Computed values

According to HISS, a substitutional Rh impurity at the Hf site in monoclinic hafnium dioxide in P21/c, #14 (spin-polarized, total moment 0 μB at charge state -1 and 1 μB at charge state -2) (remark: the carrier changes its orbital on the way; from an extrapolated curve; such barriers missed their lab check, and real ones can be far lower) has a classical capture barrier from the configuration-coordinate curves (electron capture at charge -1) of 0.03 eV.

At the DD-r²SCAN level, a Ga-site vacancy in indium gallium zinc oxide in P2/m, #10 (ordered-cation model, N↑ − N↓ equivalent to 0 μB at q = -1 and 1 μB at q = -2, q = -1 not in its lowest-energy configuration but a metastable one) (remark: one charge is never the lowest (negative U); the same atoms are lower as another defect; a lower electronic state was found; the carrier changes its orbital on the way; such barriers missed their lab check, and real ones can be far lower) shows a classical capture barrier from the configuration-coordinate curves (hole capture at charge -2) of 0.17 eV and a Marcus capture barrier (hole capture at charge -2) of 0.13 eV.

According to DD-r²SCAN, a substitutional F impurity at the C site in 4H-carborundum (at the k site of C, total magnetic moment 1 μ_B for q = +2 and 0 μ_B for q = +1) (remark: one charge is never the lowest (negative U); from an extrapolated curve; such barriers missed their lab check, and real ones can be far lower) has a classical capture barrier from the configuration-coordinate curves (hole capture at charge +1) of 0.00 eV.

At the DD-r²SCAN level, Cr on Si's site in β-Si3N4 in P63/m (net spin 3 μB at charge -1 and 4 μB at charge -2) (remark: such barriers missed their lab check, and real ones can be far lower) shows a classical capture barrier from the configuration-coordinate curves (electron capture at charge -1) of 0.83 eV and a Marcus capture barrier (electron capture at charge -1) of 0.68 eV.

According to DFT-HSE06, a substitutional F impurity at the O site in α-quartz silicon dioxide (spin-polarized, total moment 0 μB at charge state +1 and 1 μB at charge state 0) (remark: one charge is never the lowest (negative U); one vibration describes it poorly; such barriers missed their lab check, and real ones can be far lower) has a classical capture barrier from the configuration-coordinate curves (hole capture at charge 0) of 1.48 eV.

According to HISS, a substitutional Tc impurity at the Ga site in hexagonal gallium(III) nitride (spin-polarized, total moment 2 μB at charge state +2 and 1 μB at charge state +1) (remark: from an extrapolated curve; such barriers missed their lab check, and real ones can be far lower) has a classical capture barrier from the configuration-coordinate curves (electron capture at charge +2) of 1.43 eV.

At the DFT-r2SCAN level, a substitutional As impurity at the O site in monoclinic gallia (O site type: 3 × Ga at mean 1.87 Å, spin polarization 0 μB at q = +1 and 1 μB at q = 0, metastable minimum used for q = 0) (remark: one charge is never the lowest (negative U); the host also self-traps holes; such barriers missed their lab check, and real ones can be far lower) shows a classical capture barrier from the configuration-coordinate curves (hole capture at charge 0) of 0.41 eV.